Calculated properties

monoclinic ZnIn2SnSb4 [Pc], (100) slab | RPBE (remark: relaxed again to a volume 9% larger than its try's) | DFT (RPBE) adsorption energy for H*: 0.45 eV
SmTh3N4 [Pm-3m], (100) surface, slab: large | RPBE | DFT (RPBE) adsorption energy for H*: -0.39 eV | DFT (RPBE) adsorption energy for S*: -2.19 eV | DFT-RPBE ΔΔE_ads(H − S): 1.80 eV
TiZnGa2 [P4/mmm], (111) surface, slab: large | RPBE | DFT (RPBE) adsorption energy for H*: -0.19 eV | DFT (RPBE) adsorption energy for S*: -1.60 eV | DFT-RPBE ΔΔE_ads(H − S): 1.41 eV
orthorhombic Cr3AlB4 [Pmmm], (001) slab | RPBE | DFT (RPBE) adsorption energy for H*: -0.338 eV | RPBE adsorption energy of CO: -1.72 eV | RPBE ΔΔE_ads (H − CO): 1.38 eV